Q: What does HSE06-D3(BJ)//r²SCAN+rVV10 give for the reaction N-H* + N-Si(SiCl3)Cl2* → (N)2Si(SiCl3)Cl* + HCl (later ligand exchange; following N-H* + Si2Cl6 → N-Si(SiCl3)Cl2* + HCl; the grafted Si is bonded to one NH of the surface; SiCl3 = trichlorosilyl) on β-Si3N4(0001) with 6.0 NH2 and 6.0 NH per nm² (1.50 nm² cell) (remark: not checked against measurements; may be largely strain; other bonds change too)?
A: The reaction energy to the separated products is 1.88 eV, the reaction energy ΔE before by-product desorption, products adsorbed is 0.73 eV and the desorption energy of the gaseous product is 1.15 eV.

Task: estimate the RPBE//r²SCAN+rVV10 result for the etch step *HfF4 + HF(g) → *HfF4-F + H (on 1 O) (HF splitting its H-F bond) on amorphous HfO₂ with 6.7×10¹⁴ F atoms/cm² (at a site where one Hf atom starts bonded to O at 1.96, O at 2.03, O at 2.03, F at 2.16, F at 2.18, F at 2.25, F at 2.43 Å, 1.19 nm² cell) (remark: not checked against measurements; one patch of a glass that a learned potential made; one site of one small amorphous model; other bonds change too; the product isn't quite the equation's; the surface is metastable, as it has a lower form).
Answer: product energy with respect to the separated reactants -0.16 eV